[a mean-field microkinetic model on RPBE//rev-vdW-DF2 (worse than guessing on published processes)] thermal Ni ALD on Ni(111) using Ni(Me-amd)2 followed by H2O, doses: 10 Pa for 2 s then 100 Pa for 10 s, with 5 s purges, Me-amd: N,N'-dimethylacetamidinate (remark: this model missed its lab check; the model has no sink for the precursor's carbon, so any that stays limits growth; no growth of Ni; that may be false, as this functional puts deposition too far uphill): net Ni growth per cycle at 100 °C = 0.00 atoms/nm², net Ni growth per cycle at 200 °C = 0.00 atoms/nm², net Ni growth per cycle at 300 °C = 0.00 atoms/nm², net Ni growth per cycle at 400 °C = 0.00 atoms/nm²
[HSE06] Ga-site Al with added H close to the a-Al2O3/a-InGaZnO4 interface, 2.6 Å into the amorphous InGaZnO4 from interface 2 (remark: one site in one model; shallow levels aren't counted): lowest-formation-energy charge state across the whole amorphous InGaZnO4 band gap = 1 e
[PBEsol (partly with r²SCAN force constants) + T-matrix and Boltzmann transport] ZnInGaO4 (zinc indium gallium oxide) (space group R3m), substitutional Mn on the Zn site, ordered model, charge +1, 4 unpaired electrons, no free-carrier scattering, 1e20 defects/cm³ (remark: the same calculation in r2SCAN missed its lab check on dopants that give free carriers; the defect's scattering is probably a little low; leaves out scattering by the defect's spin or reorientation; the real, disordered material conducts heat much less well): average defect scattering rate of 0.5 THz phonons from the force-constant difference alone = 0.013 ns⁻¹, average defect scattering rate of 1 THz phonons from the force-constant difference alone = 0.23 ns⁻¹, average defect scattering rate of 1.5 THz phonons from the force-constant difference alone = 1.5 ns⁻¹, average defect scattering rate of 2 THz phonons from the force-constant difference alone = 5.6 ns⁻¹, average defect scattering rate of 3 THz phonons from the force-constant difference alone = 60 ns⁻¹, average defect scattering rate of 4 THz phonons from the force-constant difference alone = 36 ns⁻¹
[rev-vdW-DF2] F in a subsurface interstitial site below the Ni-terminated (100) face of Ni2Si in the δ phase, axes b < a < c, the most weakly bound atom of an adsorbed layer of 9.6 F atoms/nm² (5 per cell), with the others left on the surface, most stable site up to 2.15 Å deep (remark: the layer reconstructs the surface, and other reconstructions may be lower; a whole plane shifted sideways, so it may depend on the slab's size): F height above the topmost atoms of the clean surface = -1.97 Å, nearest F–Si separation = 1.80 Å, minimum separation between this F and the remaining F adatoms = 4.42 Å, net charge on fluorine (Bader partitioning) = -0.87 e